Q: What does HSE06 hybrid DFT give for the (11-20) surface of Sr4OCl6 (space group P63mc) (ending in Cl (out of SrCl2) over SrCl (out of SrCl2) and Sr2OCl2, from the bulk band edges)?
A: The ionization energy is 7.4 eV.

Q: What does r2SCAN meta-GGA give for the (011) face of Br3La6Si7 (space group Pmmn) (Br-terminated, with Si beneath)?
A: The surface energy is 0.7 J/m^2.

Task: estimate the r2SCAN meta-GGA result for the (100) face of ordered NiGe0.5Si0.5 (space group P21/m) (Ge-terminated, with Ni beneath and, on the other side, Si-terminated, with 2 Ni beneath).
Answer: mean specific surface energy 2.13 J/m^2 and half the trace of the mean surface stress tensor (tensile positive) 2.2 N/m

Task: estimate the r2SCAN meta-GGA result for the (001) face of Ga3Mn (space group P42/mnm) (terminated by half a layer of Ga, with half a layer of Ga and MnGa beneath).
Answer: site-projected magnetic moment of the outermost Mn atoms 3.41 μB

Q: What does r²SCAN+rVV10 with HSE06 band edges give for Ta on Mo's site in 2H-MoSe2 (space group P63/mmc)?
A: The E(0/1−) - E_VBM is 0.08 eV and the E_CBM - E(0/1−) is 1.31 eV.

Task: estimate the DD-RSH-CAM result for a vacancy on the O sublattice (V_O) in BiNbO4 (bismuth orthoniobate) (space group P-1) (Wyckoff position 2i (0.46, 0.17, 0.86)).
Answer: E(2+/0) - E_VBM 3.25 eV and E_CBM - E(2+/0) 1.20 eV

Task: estimate the HSE06 hybrid DFT result for a Nb-for-Sn substitution (Nb_Sn) in Sn(IO3)4 (stannic iodate) (space group P-1) (remark: further charges may be stable).
Answer: E(1+/0) - E_VBM 2.88 eV, E_CBM - E(1+/0) 1.33 eV, E(0/3−) - E_VBM 3.08 eV and E_CBM - E(0/3−) 1.13 eV

Task: estimate the HSE06 hybrid DFT result for a vacancy on the O sublattice (V_O) in BaO6PdTe (space group P312).
Answer: E(1−/2−) - E_VBM 3.11 eV and E_CBM - E(1−/2−) 0.21 eV

Task: estimate the r2SCAN meta-GGA result for the (101) face of NiSnY (space group Pnma) (Y-terminated, with NiSnY beneath).
Answer: surface energy 1.1 J/m^2

Q: What does HSE06 hybrid DFT give for the (10-11) surface of SrCa2P2 (space group P-3m1) (ending in Ca over P, from the bulk band edges)?
A: The ionization energy is 3.6 eV.

Task: estimate the HSE06 hybrid DFT result for a random alloy of Ca2RuSbO7 (space group Fd-3m).
Answer: calculated bandgap energy 0.9 eV

Task: estimate the r2SCAN meta-GGA result for the (100) face of Sn2O(CN2) (tin(II) oxide carbodiimide) (space group Pccn) (terminated by half a layer of N, with half a layer of C, Sn, half a layer of N and O beneath, from the bulk band edges).
Answer: conduction band minimum below the vacuum level 3.6 eV